Formula & Space group & Case & Method & Remark & Result \\
\hline
Cd$_3$Hg$_2$S$_4$Se & No. 119 & (100) face, film thickness 4.2 Å & r2SCAN meta-GGA & - & electron affinity χ 3.98 eV \\
Pb$_7$S$_2$Se$_2$Te$_3$ & No. 12 & neutral tellurium vacancy (V$_\text{Te}$) (site 2 of 2), relative to the pure elements, supercell of 42 atoms & r2SCAN meta-GGA & - & formation enthalpy 2.38 eV \\
In$_2$Se$_5$ & No. 1 & sulfur substitutional on selenium (S$_\text{Se}$) (site 4 of 5), substitution level 1/20 & HSE06+D3(BJ) & - & theoretical largest gap near E$_F$ 1.933 eV; theoretical highest occupied to lowest unoccupied eigenvalue gap 1.933 eV \\
MgAuIn & F-43m & Cd substituting for In, 1 in 16 & OFR2 & doubtful: it includes the strain energy of another functional's geometry & substitution energy 0.30 eV \\